Relaxed structures from a DFT study of these cases:
- an N vacancy with added H near the interface of HfO2 on GaN(0001)
- an N vacancy near the interface of HfO2 on GaN(0001)

They can include metastable forms and reference structures, such as a clean host or a free molecule. Learned potentials proposed many of the starting structures, and made any amorphous part.

A periodic cell (Ga75H5Hf36N74O73), relaxed in r2SCAN:
263
Lattice="11.4785 0 0 -0.4415 11.47 0 0.3635 -0.1144 23.3649" pbc="T T T"
N 6.725 0.417 0.076
N 8.953 2.599 0.065
N 5.787 3.356 0.066
N 2.572 3.97 0.102
N 10.988 4.725 0.136
N 4.908 6.365 0.093
N 1.842 7.022 0.126
N 10.258 7.871 0.092
N 1.001 10.25 0.105
N 0.574 1.583 0.169
N 7.01 8.631 0.195
N 4.175 9.342 0.202
N 8.025 5.627 0.254
N 9.337 10.923 0.324
N 3.674 0.971 0.359
Ga 4.38 4.552 0.706
Ga 0.565 8.428 0.696
Ga 8.824 9.075 0.72
Ga 8.491 0.842 0.776
Ga 10.738 2.91 0.805
Ga 7.552 3.779 0.772
Ga 1.271 5.259 0.792
Ga 9.848 6.105 0.823
Ga 5.852 10.076 0.831
Ga 2.805 10.589 0.757
Ga 5.398 1.613 0.874
Ga 2.251 2.195 0.887
Ga 6.645 6.852 0.925
Ga 3.568 7.595 0.87
Ga -0.33 11.383 0.987
N 8.484 0.757 2.745
N 7.587 3.805 2.744
N 4.454 4.558 2.702
N 0.526 8.386 2.696
N 8.9 9.129 2.718
N 2.737 10.664 2.748
N 5.387 1.531 2.803
N 2.276 2.25 2.824
N 10.691 2.996 2.781
N 1.37 5.31 2.751
N 9.794 6.093 2.774
N 6.686 6.846 2.829
N 3.596 7.612 2.799
N 5.846 9.971 2.783
N -0.362 11.409 2.882
Ga 6.728 0.268 3.422
Ga 3.615 0.974 3.409
Ga 8.916 2.529 3.407
Ga 5.808 3.325 3.391
Ga 2.706 4.051 3.397
Ga 11.101 4.793 3.411
Ga 8.037 5.577 3.42
Ga 4.909 6.316 3.4
Ga 1.812 7.097 3.383
Ga 10.241 7.886 3.381
Ga 7.148 8.657 3.398
Ga 4.073 9.42 3.378
Ga 0.993 10.13 3.422
Ga 9.323 10.905 3.412
Ga 0.516 1.741 3.469
N 5.816 3.298 5.346
N 4.942 6.327 5.339
N 1.84 7.104 5.342
N 4.069 9.42 5.33
N 6.722 0.239 5.363
N 3.607 0.988 5.363
N 0.513 1.746 5.413
N 8.917 2.519 5.373
N 2.712 4.058 5.357
N 11.115 4.807 5.376
N 8.036 5.575 5.371
N 10.24 7.87 5.353
N 7.155 8.638 5.354
N 0.966 10.141 5.376
N 9.344 10.914 5.369
Ga 3.626 7.627 5.924
Ga 8.482 0.728 6.014
Ga 5.383 1.501 5.971
Ga 2.286 2.272 6.003
Ga 10.677 3.033 6.039
Ga 7.584 3.791 5.996
Ga 4.479 4.557 5.984
Ga 1.397 5.335 6.016
Ga 9.8 6.09 6.013
Ga 6.704 6.857 5.984
Ga 0.521 8.36 6.02
Ga 8.917 9.134 6.023
Ga 5.834 9.917 5.977
Ga 2.728 10.668 5.99
Ga 11.115 11.416 6.013
N 3.689 7.644 7.848
N 5.385 1.478 7.914
N 4.475 4.551 7.929
N 6.716 6.859 7.944
N 5.846 9.917 7.924
N 2.708 10.669 7.942
N 8.488 0.709 7.969
N 2.283 2.287 7.957
N 10.687 3.034 8.01
N 7.581 3.778 7.952
N 1.399 5.362 7.989
N 9.793 6.08 7.975
N 0.524 8.337 7.983
N 8.926 9.132 7.983
N 11.12 11.416 7.973
Ga 3.612 0.994 8.54
Ga 5.791 3.263 8.541
Ga 4.951 6.326 8.532
Ga 4.082 9.432 8.528
Ga 6.707 0.213 8.584
Ga 0.538 1.724 8.606
Ga 8.903 2.492 8.581
Ga 2.709 4.078 8.612
Ga 8.022 5.574 8.579
Ga 1.948 7.146 8.605
Ga 7.149 8.649 8.616
Ga 0.946 10.119 8.611
Ga 9.369 10.906 8.65
Ga 11.119 4.84 8.659
Ga 10.229 7.85 8.662
N 6.684 0.183 10.533
N 3.599 0.998 10.47
N 5.751 3.245 10.471
N 7.941 5.56 10.526
N 4.869 6.333 10.514
N 4.024 9.41 10.496
N 0.549 1.701 10.579
N 8.871 2.454 10.551
N 2.661 4.136 10.568
N 10.162 7.823 10.62
N 7.11 8.664 10.569
N 0.917 10.025 10.561
N 9.372 10.904 10.619
N 11.058 4.815 10.654
Ga 3.385 7.584 10.684
Ga 7.51 3.753 11.023
Ga 2.331 2.295 11.12
Ga 10.661 2.985 11.065
Ga 6.636 6.886 11.11
Ga 2.67 10.687 11.056
Ga 8.431 0.644 11.169
Ga 5.368 1.47 11.157
Ga 4.467 4.539 11.171
Ga 5.753 9.907 11.25
Ga 9.659 6.063 11.315
Ga 0.438 8.219 11.323
Ga 8.869 9.128 11.345
Ga 11.146 11.365 11.284
Ga 1.336 5.449 11.373
O 10.601 2.803 12.933
O 7.514 3.643 12.887
H 8.839 9.21 12.896
O 2.586 10.806 12.889
O 5.358 1.245 12.962
O 2.51 2.217 13.001
O 4.853 4.249 12.991
O 6.429 6.897 12.957
H 3.186 9.024 12.967
O 0.355 0.075 13.15
O 8.309 0.613 13.102
O 2.251 5.218 13.097
O 9.177 6.181 13.098
O 3.361 8.06 13.088
O 0.545 8.684 13.149
O 5.627 9.903 13.119
Hf 8.821 2.474 13.899
Hf 1.469 6.989 13.888
Hf 0.719 1.954 13.982
Hf 6.535 5.103 14.046
Hf 3.889 0.803 14.135
Hf 5.251 8.069 14.195
Hf 1.177 10.2 14.426
Hf 3.527 4.428 14.522
O 4.739 6.135 14.602
Hf 6.896 11.122 14.647
O 11.419 5.938 14.676
O 8.822 4.13 15.042
Hf 9.41 6.195 15.035
O 6.875 9.028 14.971
O 1.818 0.804 15.197
O 1.523 3.416 15.201
O 3.042 10.487 15.237
O 10.432 1.895 15.388
O 5.561 0.392 15.523
O 7.726 1.715 15.509
O 3.982 2.468 15.486
O 2.414 5.967 15.483
O 1.439 8.264 15.528
O 7.408 6.344 15.575
O 5.893 4.122 15.693
O 11.269 10.145 15.854
O 8.55 10.767 15.88
O 4.323 8.444 16.114
O 9.677 7.934 16.248
Hf 0.709 4.936 16.338
Hf 10.713 0.217 16.694
Hf 5.955 2.241 16.669
Hf 7.852 8.887 16.685
O 9.96 5.226 16.833
Hf 9.328 3.152 16.902
Hf 4.215 10.453 16.872
Hf 2.502 2.205 17.048
Hf 2.98 7.234 16.981
O 6.261 10.199 17.128
Hf -0.032 8.59 17.237
O 2.442 4.323 17.343
O 4.627 5.886 17.28
Hf 6.644 5.507 17.406
O 7.468 3.495 17.523
O 0.825 1.208 17.584
O 11.382 3.609 17.619
O 0.645 6.567 17.558
O 3.522 0.526 17.743
O 6.891 7.538 17.908
O 2.001 8.924 17.902
O 9.77 1.464 18.05
O 4.424 2.858 18.106
O 10.619 10.235 18.227
O 6.069 0.912 18.305
O 8.2 9.605 18.683
Hf 3.806 4.776 18.791
Hf 10.395 5.64 18.844
O 8.413 5.821 18.784
O 4.434 9.819 18.838
O 3.064 6.757 19.046
O 10.379 7.683 19.119
Hf 11.512 2.285 19.21
O 5.847 4.903 19.242
Hf 6.375 10.592 19.17
O 2.128 2.726 19.329
Hf 4.308 1.199 19.625
O 10.048 3.743 19.632
Hf 7.936 7.608 19.708
Hf 2.854 8.953 19.729
Hf 9.636 10.512 19.977
O 11.39 0.596 20.343
O 8.344 0.207 20.432
O 6.445 8.942 20.44
O 2.356 10.741 20.376
O 5.702 0.096 20.731
O 5.548 2.545 20.674
O 1.363 5.134 20.695
O 1.34 7.91 20.84
O 3.895 4.727 20.951
O 9.033 8.774 21.021
O 10.062 5.923 21.054
O 4.002 7.926 21.122
Hf 6.142 4.451 21.152
O 6.913 6.479 21.165
O 11.17 9.885 21.247
O 2.957 1.513 21.341
O 11.663 2.889 21.29
O 7.921 3.452 21.265
Hf 10.832 7.855 21.306
Hf 2.132 3.365 21.431
Hf 2.624 6.456 21.415
Hf 7.08 1.376 21.506
Hf 1.442 -0.036 21.63
Hf 9.975 3.95 21.669
Hf 5.79 8.034 22.052
H 8.282 5.756 22.629
H 3.995 0.963 22.706
H 9.81 10.809 22.678

A periodic cell (Ga75H5Hf36N74O73), relaxed in r2SCAN:
263
Lattice="11.4785 0 0 -0.4415 11.47 0 0.3635 -0.1144 23.3649" pbc="T T T"
N 6.715 0.457 0.057
N 8.926 2.646 0.083
N 5.748 3.452 0.072
N 4.871 6.439 0.139
N 10.262 7.895 0.076
N 0.993 10.299 0.098
N 0.584 1.665 0.153
N 2.557 4.04 0.152
N 10.957 4.761 0.167
N 1.847 7.079 0.174
N 7.008 8.666 0.195
N 4.161 9.391 0.192
N 3.649 1.039 0.311
N 7.998 5.673 0.266
N 9.331 10.974 0.294
Ga 4.353 4.63 0.742
Ga 0.551 8.473 0.699
Ga 8.833 9.11 0.688
Ga 2.797 10.649 0.742
Ga 8.476 0.888 0.778
Ga 5.38 1.684 0.827
Ga 10.71 2.962 0.819
Ga 7.521 3.831 0.782
Ga 1.236 5.319 0.821
Ga 9.822 6.146 0.829
Ga 5.837 10.113 0.825
Ga 2.245 2.262 0.914
Ga 3.551 7.671 0.914
Ga 6.628 6.894 0.955
Ga -0.334 11.451 0.953
N 8.452 0.804 2.739
N 4.42 4.624 2.736
N 0.497 8.44 2.702
N 8.873 9.178 2.699
N 2.718 10.722 2.738
N 5.358 1.588 2.77
N 2.254 2.306 2.84
N 10.659 3.045 2.794
N 7.55 3.857 2.752
N 1.333 5.368 2.779
N 9.756 6.143 2.785
N 3.563 7.673 2.835
N 5.814 10.019 2.78
N 0.053 -0.003 2.854
N 6.648 6.899 2.853
Ga 6.69 0.321 3.41
Ga 3.595 1.029 3.409
Ga 8.88 2.578 3.406
Ga 5.77 3.378 3.395
Ga 2.67 4.113 3.419
Ga 11.065 4.846 3.425
Ga 8 5.627 3.435
Ga 4.87 6.38 3.44
Ga 1.776 7.153 3.407
Ga 10.208 7.938 3.377
Ga 7.123 8.712 3.4
Ga 4.042 9.473 3.398
Ga 0.965 10.189 3.407
Ga 9.296 10.953 3.391
Ga 0.487 1.792 3.466
N 10.192 7.922 5.348
N 9.301 10.962 5.348
N 6.673 0.288 5.354
N 3.572 1.043 5.363
N 0.475 1.8 5.405
N 8.867 2.569 5.369
N 5.768 3.355 5.35
N 2.665 4.118 5.378
N 11.071 4.862 5.392
N 7.982 5.628 5.384
N 4.883 6.391 5.382
N 1.788 7.154 5.369
N 7.111 8.689 5.36
N 4.023 9.456 5.351
N 0.929 10.198 5.363
Ga 11.51 0.001 5.987
Ga 8.438 0.773 5.999
Ga 5.346 1.559 5.974
Ga 2.245 2.328 6.007
Ga 10.629 3.081 6.028
Ga 7.536 3.841 6.004
Ga 4.432 4.611 6.008
Ga 9.749 6.144 6.014
Ga 6.649 6.911 6.007
Ga 3.556 7.675 5.988
Ga 0.469 8.42 6.013
Ga 8.873 9.186 6.016
Ga 5.786 9.967 5.983
Ga 2.692 10.721 5.986
Ga 1.35 5.388 6.052
N 11.501 0.005 7.937
N 5.347 1.543 7.915
N 3.563 7.677 7.94
N 5.779 9.957 7.929
N 2.677 10.717 7.931
N 8.438 0.746 7.951
N 2.235 2.343 7.961
N 10.628 3.076 7.989
N 7.527 3.827 7.959
N 4.417 4.606 7.95
N 1.338 5.411 8.041
N 9.727 6.133 7.973
N 6.633 6.909 7.968
N 0.448 8.417 7.972
N 8.873 9.177 7.978
Ga 3.573 1.045 8.519
Ga 6.659 0.26 8.57
Ga 0.48 1.773 8.581
Ga 8.85 2.53 8.569
Ga 5.735 3.329 8.567
Ga 7.956 5.626 8.584
Ga 4.859 6.377 8.59
Ga 7.097 8.702 8.609
Ga 4.022 9.459 8.569
Ga 0.903 10.209 8.56
Ga 9.321 10.952 8.636
Ga 2.67 4.127 8.662
Ga 11.037 4.872 8.651
Ga 1.815 7.216 8.678
Ga 10.169 7.894 8.658
N 3.579 1.039 10.434
N 6.65 0.239 10.514
N 0.489 1.734 10.542
N 8.828 2.477 10.531
N 5.708 3.323 10.499
N 7.881 5.614 10.533
N 4.782 6.375 10.549
N 4.004 9.451 10.527
N 0.9 10.171 10.495
N 2.648 4.149 10.632
N 10.953 4.832 10.626
N 10.191 7.839 10.64
N 7.095 8.72 10.556
N 9.336 10.931 10.606
Ga 7.481 3.782 11.026
Ga 2.665 10.744 11.048
Ga 5.332 1.533 11.117
Ga 2.277 2.292 11.075
Ga 10.61 3 11.062
Ga 6.571 6.953 11.087
Ga 3.431 7.674 11.05
Ga 0.508 8.383 11.128
Ga 8.395 0.675 11.163
Ga 5.746 9.976 11.248
Ga 11.544 -0.056 11.267
Ga 4.457 4.593 11.341
Ga 9.594 6.09 11.339
Ga 8.858 9.16 11.342
Ga 1.23 5.404 11.369
O 2.536 10.934 12.848
O 5.317 1.364 12.912
O 2.351 2.236 12.934
O 10.607 2.712 12.921
O 7.61 3.651 12.873
O 6.407 7.05 12.922
H 8.841 9.206 12.897
O 3.419 7.692 12.978
O 0.745 8.489 12.972
O 8.304 0.59 13.096
O 5.091 4.453 13.127
O 8.981 6.103 13.143
O 5.659 10.004 13.113
O -0.12 11.382 13.147
H 2.443 3.905 13.154
O 2.603 4.812 13.503
Hf 1.677 6.796 13.792
Hf 8.827 2.442 13.905
Hf 0.68 1.778 13.972
Hf 6.819 5.302 13.955
Hf 3.971 0.736 14.12
Hf 5.098 8.174 14.154
Hf 1.298 10.036 14.329
O 0.045 5.796 14.577
Hf 6.969 11.034 14.655
O 5.122 6.291 14.821
O 8.898 4.102 15.045
O 6.829 8.966 14.952
O 2.024 0.699 15.14
Hf 4.07 4.591 15.069
Hf 9.58 6.186 15.054
O 3.23 10.274 15.067
O 1.297 3.106 15.329
O 10.397 1.751 15.376
O 1.425 8.182 15.426
O 5.627 0.307 15.513
O 7.759 1.661 15.541
O 4.145 2.434 15.485
O 2.53 5.964 15.511
O 6.087 4.126 15.668
O 7.619 6.407 15.709
O -0.046 10.186 15.83
O 8.59 10.617 15.89
O 9.777 7.925 16.209
O 4.316 8.339 16.206
Hf 0.798 4.812 16.256
Hf 7.802 8.636 16.649
Hf 10.681 0.115 16.695
Hf 6.046 2.142 16.68
O 10.048 5.218 16.788
Hf 4.273 10.333 16.834
Hf 2.516 2.008 16.866
Hf 9.376 3.107 16.894
O 2.564 4.109 17.121
Hf 2.965 7.142 17.077
O 6.314 10.074 17.12
O 4.548 5.586 17.166
Hf 0.054 8.55 17.17
Hf 6.653 5.421 17.413
O 0.778 6.488 17.475
O 0.862 1.19 17.617
O 7.52 3.429 17.557
O 11.374 3.634 17.649
O 3.543 0.353 17.683
O 2.046 8.862 17.911
O 9.806 1.437 18.037
O 6.772 7.434 17.988
O 4.358 2.647 18.171
O 10.67 10.167 18.189
O 6.15 0.822 18.282
O 8.263 9.422 18.644
O 8.463 5.81 18.685
Hf 3.715 4.538 18.817
Hf 10.452 5.592 18.779
O 4.479 9.8 18.847
O 3.098 6.586 19.067
O 10.615 7.612 19.091
Hf 6.463 10.463 19.137
Hf 11.534 2.307 19.217
O 5.785 4.783 19.216
O 1.962 3.222 19.43
Hf 4.374 0.975 19.601
O 10.035 3.74 19.624
Hf 2.894 8.91 19.747
Hf 7.939 7.491 19.763
Hf 9.708 10.406 19.935
O 11.438 0.548 20.301
O 8.418 0.098 20.381
O 2.471 10.718 20.396
O 6.512 8.878 20.46
O 5.798 -0.033 20.713
O 5.552 2.4 20.702
O 1.457 7.915 20.874
O 3.856 4.652 20.985
O 9.935 5.936 21.004
O 9.117 8.673 20.976
O 2.858 1.547 21.142
Hf 6.095 4.327 21.142
O 1.226 5.257 21.077
O 4.062 7.911 21.092
O 7.904 3.375 21.239
O 6.86 6.388 21.178
O 11.243 9.816 21.192
O 11.553 2.847 21.312
Hf 10.931 7.759 21.267
Hf 7.148 1.275 21.447
Hf 2.006 3.387 21.528
Hf 2.711 6.423 21.509
Hf 1.469 -0.06 21.578
Hf 9.921 3.966 21.655
Hf 5.799 8.017 22.079
H 8.237 5.794 22.641
H 9.779 10.888 22.645
H 3.965 1.04 22.66

A periodic cell (Ga75H5Hf36N74O73), relaxed in r2SCAN:
263
Lattice="11.4785 0 0 -0.4415 11.47 0 0.3635 -0.1144 23.3649" pbc="T T T"
N 6.728 0.418 0.075
N 8.96 2.601 0.072
N 5.787 3.365 0.07
N 2.574 3.972 0.102
N 10.992 4.724 0.137
N 4.905 6.372 0.104
N 1.844 7.022 0.132
N 10.26 7.87 0.093
N 1.004 10.251 0.104
N 0.58 1.589 0.172
N 7.012 8.632 0.197
N 4.176 9.344 0.204
N 8.026 5.63 0.26
N 9.341 10.925 0.324
N 3.678 0.975 0.362
Ga 4.381 4.559 0.712
Ga 0.566 8.428 0.7
Ga 8.828 9.076 0.723
Ga 8.494 0.844 0.78
Ga 10.743 2.912 0.814
Ga 7.554 3.782 0.776
Ga 1.273 5.258 0.798
Ga 9.85 6.104 0.825
Ga 5.854 10.076 0.835
Ga 2.807 10.593 0.761
Ga 5.402 1.619 0.874
Ga 2.255 2.198 0.895
Ga 6.646 6.855 0.932
Ga 3.568 7.6 0.88
Ga -0.325 11.387 0.986
N 8.487 0.76 2.749
N 7.589 3.809 2.749
N 4.456 4.564 2.71
N 0.529 8.389 2.7
N 8.903 9.132 2.723
N 5.391 1.536 2.805
N 2.28 2.255 2.832
N 10.695 2.999 2.789
N 1.373 5.313 2.757
N 9.797 6.095 2.779
N 6.686 6.851 2.835
N 3.598 7.618 2.807
N 5.846 9.975 2.788
N 2.741 10.667 2.752
N -0.357 11.413 2.883
Ga 6.73 0.272 3.427
Ga 3.62 0.977 3.415
Ga 8.919 2.533 3.412
Ga 5.81 3.33 3.397
Ga 2.709 4.056 3.409
Ga 11.105 4.796 3.42
Ga 8.038 5.581 3.425
Ga 4.909 6.324 3.412
Ga 1.814 7.101 3.391
Ga 10.245 7.889 3.386
Ga 7.15 8.661 3.404
Ga 4.075 9.423 3.391
Ga 0.997 10.133 3.428
Ga 9.328 10.91 3.416
Ga 0.52 1.743 3.476
N 1.842 7.108 5.348
N 4.071 9.421 5.343
N 6.726 0.243 5.37
N 3.612 0.991 5.369
N 0.518 1.749 5.42
N 8.921 2.525 5.378
N 5.818 3.305 5.354
N 2.716 4.065 5.369
N 11.121 4.811 5.385
N 8.034 5.582 5.375
N 4.941 6.338 5.353
N 10.245 7.875 5.359
N 7.157 8.643 5.36
N 0.972 10.145 5.382
N 9.351 10.921 5.374
Ga 8.488 0.735 6.018
Ga 5.386 1.507 5.977
Ga 2.292 2.276 6.01
Ga 10.682 3.036 6.047
Ga 7.588 3.797 6.002
Ga 4.483 4.567 5.997
Ga 1.402 5.346 6.033
Ga 9.801 6.092 6.013
Ga 6.702 6.864 5.997
Ga 3.62 7.631 5.952
Ga 0.53 8.364 6.03
Ga 8.919 9.141 6.021
Ga 5.835 9.921 5.988
Ga 2.733 10.672 6.004
Ga 11.124 11.419 6.022
N 5.39 1.489 7.92
N 4.482 4.566 7.943
N 3.672 7.649 7.877
N 5.847 9.92 7.936
N 8.497 0.718 7.974
N 2.291 2.29 7.963
N 10.693 3.035 8.022
N 7.588 3.786 7.958
N 1.404 5.375 8.006
N 9.79 6.078 7.973
N 6.71 6.868 7.959
N 0.533 8.344 7.988
N 8.929 9.142 7.982
N 2.717 10.674 7.955
N 11.134 11.42 7.987
Ga 5.798 3.275 8.544
Ga 6.714 0.221 8.581
Ga 3.619 0.998 8.553
Ga 0.55 1.729 8.618
Ga 8.906 2.502 8.592
Ga 2.713 4.084 8.61
Ga 8.018 5.583 8.587
Ga 4.936 6.35 8.564
Ga 10.234 7.853 8.633
Ga 7.156 8.657 8.62
Ga 4.082 9.425 8.556
Ga 0.961 10.119 8.628
Ga 9.379 10.915 8.648
Ga 11.124 4.845 8.655
Ga 1.961 7.161 8.689
N 6.703 0.205 10.527
N 3.611 1.002 10.482
N 5.764 3.261 10.474
N 7.941 5.573 10.539
N 4.87 6.355 10.533
N 4.052 9.433 10.509
N 0.568 1.7 10.598
N 8.875 2.467 10.569
N 2.669 4.136 10.563
N 10.185 7.812 10.584
N 7.138 8.679 10.584
N 0.942 10.001 10.589
N 9.393 10.913 10.621
N 11.054 4.813 10.656
Ga 3.437 7.641 10.942
Ga 5.381 1.484 11.149
Ga 2.351 2.298 11.146
Ga 10.669 2.978 11.075
Ga 7.513 3.769 11.053
Ga 6.639 6.904 11.127
Ga 2.699 10.679 11.097
Ga 8.446 0.651 11.173
Ga 4.476 4.554 11.153
Ga 0.514 8.113 11.205
Ga 5.774 9.937 11.241
Ga 9.662 6.073 11.309
Ga 8.91 9.128 11.304
Ga 11.173 11.356 11.295
Ga 1.32 5.396 11.361
O 10.603 2.802 12.941
O 7.508 3.699 12.925
O 3.241 7.879 12.933
H 8.998 9.181 12.877
O 2.508 10.965 12.89
O 5.389 1.297 12.958
O 2.52 2.299 13.039
O 4.826 4.264 12.98
O 6.364 6.963 12.969
O 8.313 0.603 13.101
O 2.137 5.142 13.084
O 9.192 6.25 13.091
O 5.603 9.955 13.098
O 0.337 0.073 13.169
O 0.265 8.719 13.184
H 10.777 8.782 13.319
Hf 1.523 6.987 13.847
Hf 8.804 2.479 13.897
Hf 0.701 1.938 13.995
Hf 3.928 0.846 14.131
Hf 6.465 5.176 14.058
Hf 5.048 8.117 14.112
Hf 3.455 4.38 14.464
Hf 1.267 10.258 14.452
O 4.699 6.131 14.606
Hf 6.881 11.096 14.633
O 11.424 5.956 14.671
Hf 9.427 6.174 15.031
O 6.76 9.008 14.95
O 8.931 4.111 15.054
O 1.864 0.789 15.194
O 1.51 3.382 15.237
O 3.135 10.486 15.185
O 10.449 1.846 15.377
O 2.398 5.94 15.441
O 1.493 8.29 15.44
O 5.587 0.418 15.532
O 7.755 1.725 15.522
O 3.99 2.499 15.489
O 7.434 6.352 15.592
O 5.956 4.133 15.714
O 11.302 10.146 15.837
O 8.536 10.703 15.844
O 4.289 8.429 16.099
O 9.68 7.939 16.217
Hf 0.695 4.937 16.328
Hf 7.791 8.811 16.626
Hf 10.679 0.18 16.683
Hf 5.976 2.248 16.677
Hf 9.344 3.138 16.904
O 9.976 5.244 16.86
Hf 4.236 10.447 16.873
Hf 2.973 7.191 16.97
Hf 2.492 2.207 17.059
O 6.264 10.181 17.124
Hf -0.033 8.584 17.221
O 4.628 5.869 17.278
O 2.428 4.343 17.358
Hf 6.647 5.483 17.408
O 7.494 3.481 17.548
O 0.691 6.587 17.513
O 0.816 1.184 17.56
O 11.383 3.588 17.605
O 3.528 0.516 17.723
O 6.858 7.515 17.915
O 2.005 8.913 17.872
O 9.766 1.435 18.044
O 4.424 2.85 18.11
O 10.623 10.213 18.215
O 6.074 0.896 18.301
O 8.2 9.566 18.657
Hf 3.807 4.769 18.793
O 8.419 5.821 18.796
O 4.436 9.808 18.834
Hf 10.395 5.629 18.856
O 3.071 6.755 19.041
O 10.425 7.668 19.109
Hf 11.512 2.257 19.197
O 5.853 4.887 19.241
Hf 6.387 10.572 19.163
O 2.121 2.691 19.311
Hf 4.314 1.182 19.616
O 10.052 3.724 19.628
Hf 7.917 7.601 19.703
Hf 2.852 8.929 19.707
Hf 9.637 10.483 19.962
O 11.384 0.575 20.336
O 8.348 0.18 20.421
O 6.443 8.936 20.444
O 2.349 10.719 20.361
O 5.707 0.079 20.724
O 5.552 2.526 20.674
O 1.387 5.117 20.683
O 1.348 7.892 20.844
O 3.908 4.713 20.954
O 9.037 8.748 21.006
O 10.075 5.904 21.059
O 4.003 7.917 21.119
Hf 6.148 4.433 21.151
O 6.904 6.469 21.169
O 11.17 9.868 21.242
O 2.961 1.497 21.331
O 11.668 2.874 21.283
O 7.927 3.43 21.264
Hf 10.84 7.839 21.305
Hf 2.136 3.349 21.433
Hf 2.636 6.445 21.427
Hf 7.084 1.353 21.496
Hf 1.445 -0.055 21.619
Hf 9.98 3.931 21.668
Hf 5.786 8.029 22.059
H 8.285 5.756 22.634
H 3.996 0.967 22.709
H 9.81 10.813 22.677
